Calculated properties

PBEsol predicts that spinel cadmium indate (space group No. 227) (-3% isotropic strain within the (110) plane) has a strain-induced change in total energy of 16.76 meV per atom and an average in-plane stress (tensile positive) of -6.182 GPa.

PET-OMat-S+D3(BJ) (machine-learned potential) predicts that WMoS3Te (space group P3m1) (+3% biaxial strain in the (0001) plane, other dimensions held) has a strain-induced change in total energy of 25.91 meV per atom and an average in-plane stress (tensile positive) of 6.800 GPa.

GFN1-xTB (tight binding) gives AlGa5N6 (space group No. 146) (-1.6% isotropic strain within the (0001) plane) a strain-induced change in total energy of 4.514 meV per atom and an average in-plane stress (tensile positive) of -3.609 GPa.

SevenNet-0+D3(BJ) (machine-learned potential) predicts that RbCl (rubidium chloride) (space group No. 221) (+2% isotropic strain within the (111) plane) has a strain-induced change in total energy of 2.115 meV per atom and an average in-plane stress (tensile positive) of 0.548 GPa.

PBE predicts that La2O3 (lanthanum(III) oxide) (space group No. 191) (-1% isotropic strain within the (0001) plane) has a strain-induced change in total energy of 2.478 meV per atom and an average in-plane stress (tensile positive) of -1.728 GPa.

MACE-MPA-0 (machine-learned potential) gives NbRuSr2O6 (space group No. 87) ((001) biaxial strain, ε∥ = -1.5%, ε⊥ = 0) a strain-induced change in total energy of 6.177 meV per atom and an average in-plane stress (tensile positive) of -5.249 GPa.

LDA predicts that cubic potassium bismuthide (space group No. 225) (uniaxial [110] strain of +2%) has a strain-induced change in total energy of 0.504 meV per atom and a longitudinal stress in uniaxial tension (+) or compression (−) of 0.373 GPa.

PET-MAD-S 1.6 (machine-learned potential) predicts that ZrNbC2 (space group R-3m) (+0.75% uniaxial strain along [0001]) has a strain-induced change in total energy of 0.732 meV per atom and a longitudinal stress in uniaxial tension (+) or compression (−) of 2.687 GPa.

PET-OMat-S (machine-learned potential) gives Ba2Mn2Sb3Bi (space group No. 71) ((001) biaxial strain, ε∥ = +3%, ε⊥ = 0) a strain-induced change in total energy of 12.24 meV per atom and an average in-plane stress (tensile positive) of 1.937 GPa.

PET-MAD-S 1.6 (machine-learned potential) gives ZrHfSi2 (space group No. 14) (uniaxial [001] strain of -1.5%) a strain-induced change in total energy of 2.587 meV per atom and a longitudinal stress in uniaxial tension (+) or compression (−) of -3.229 GPa.

MACE-MPA-0 (machine-learned potential) predicts that Ti2NbHfO8 (space group No. 47) (+2% isotropic strain within the (100) plane) has a strain-induced change in total energy of 7.610 meV per atom and an average in-plane stress (tensile positive) of 5.163 GPa.

PBEsol gives TiSnPb2O6 (space group No. 25) ([100]–[001] shear strain: +4.5%) a strain-induced change in total energy of 3.631 meV per atom and a σ_shear of 1.772 GPa.

PBEsol+D3(BJ) gives CuInC2O6 (space group R-3) (+1.5% biaxial strain in the (0001) plane) a strain-induced change in total energy of 2.696 meV per atom and an average in-plane stress (tensile positive) of 2.828 GPa.

GFN1-xTB (tight binding) gives nevskite (bismuth monoselenide) (-1.6% isotropic strain within the (0001) plane) a strain-induced change in total energy of 3.201 meV per atom and an average in-plane stress (tensile positive) of -1.191 GPa.

PET-OMAD-S (machine-learned potential) predicts that Ni3Pd2PtSi3 (space group No. 38) (-1.6% isotropic strain within the (010) plane) has a strain-induced change in total energy of 4.640 meV per atom and an average in-plane stress (tensile positive) of -3.921 GPa.

EAM (force field) gives NiCo2Fe3 (space group No. 123) (uniaxial [001] strain of +1%) a strain-induced change in total energy of 0.207 meV per atom and a longitudinal stress in uniaxial tension (+) or compression (−) of 0.546 GPa.

SCAN predicts that wurtzite magnesia (space group No. 186) ((11-20) biaxial strain, ε∥ = +3%, ε⊥ = 0) has a strain-induced change in total energy of 16.25 meV per atom and an average in-plane stress (tensile positive) of 7.512 GPa.

MACE-MPA-0 (machine-learned potential) predicts that SnSi3C4 (space group No. 215) ((111) biaxial strain, ε∥ = +1%, ε⊥ = 0) has a strain-induced change in total energy of 3.254 meV per atom and an average in-plane stress (tensile positive) of 4.345 GPa.

PBEsol predicts that MoWO6 (space group No. 4) (+2% isotropic strain within the (001) plane) has a strain-induced change in total energy of 4.058 meV per atom and an average in-plane stress (tensile positive) of 3.142 GPa.

PET-OMat-S (machine-learned potential) gives AuTe2I (space group No. 51) (+1.2% isotropic strain within the (001) plane) a strain-induced change in total energy of 1.590 meV per atom and an average in-plane stress (tensile positive) of 0.673 GPa.

CHGNet 0.3.0 (machine-learned potential) gives SrTiO3 (strontium titanium oxide) (space group No. 194) (+1.2% isotropic strain within the (0001) plane) a strain-induced change in total energy of 2.759 meV per atom and an average in-plane stress (tensile positive) of 2.895 GPa.

SevenNet-0 (machine-learned potential) gives Zr2PbBaO6 (space group No. 25) (uniaxial [010] strain of +0.5%) a strain-induced change in total energy of 0.246 meV per atom and a longitudinal stress in uniaxial tension (+) or compression (−) of 0.985 GPa.

PET-OMat-S (machine-learned potential) predicts that Ta2Nb4CN2 (space group C2) (-0.5% uniaxial strain along [001]) has a strain-induced change in total energy of 0.281 meV per atom and a longitudinal stress in uniaxial tension (+) or compression (−) of -1.300 GPa.

PET-OMat-S (machine-learned potential) gives Ni2Pd2Co3 (space group No. 160) (-0.8% isotropic strain within the (0001) plane) a strain-induced change in total energy of 1.955 meV per atom and an average in-plane stress (tensile positive) of -3.238 GPa.

MACE-MPA-0+D3(BJ) (machine-learned potential) predicts that TlSbO2 (space group No. 99) (-0.75% isotropic strain within the (001) plane) has a strain-induced change in total energy of 0.778 meV per atom and an average in-plane stress (tensile positive) of -0.839 GPa.

PET-OMat-S (machine-learned potential) predicts that Cu2NiSn (space group Amm2) (+2% biaxial strain in the (001) plane) has a strain-induced change in total energy of 5.942 meV per atom and an average in-plane stress (tensile positive) of 3.279 GPa.

PET-OMat-S+D3(BJ) (machine-learned potential) gives WSSe (space group No. 164) (-1.2% isotropic strain within the (0001) plane) a strain-induced change in total energy of 4.307 meV per atom and an average in-plane stress (tensile positive) of -3.106 GPa.

LDA gives ZnCd2Cl6 (space group No. 12) (+1.6% isotropic strain within the (010) plane) a strain-induced change in total energy of 1.944 meV per atom and an average in-plane stress (tensile positive) of 0.864 GPa.

PET-OMAD-S (machine-learned potential) predicts that C49 zirconium disilicide (+1.2% isotropic strain within the (001) plane) has a strain-induced change in total energy of 3.157 meV per atom and an average in-plane stress (tensile positive) of 2.531 GPa.

SevenNet-l3i5 (machine-learned potential) predicts that Al2PAs (space group No. 160) (+0.5% isotropic strain within the (0001) plane) has a strain-induced change in total energy of 0.534 meV per atom and an average in-plane stress (tensile positive) of 0.796 GPa.

GFN1-xTB (tight binding) gives GeSi7 (space group No. 121) (-0.5% isotropic strain within the (001) plane) a strain-induced change in total energy of 0.452 meV per atom and an average in-plane stress (tensile positive) of -0.656 GPa.

SevenNet-0 (machine-learned potential) gives rocksalt strontium telluride (-1.5% isotropic strain within the (001) plane) a strain-induced change in total energy of 3.828 meV per atom and an average in-plane stress (tensile positive) of -1.129 GPa.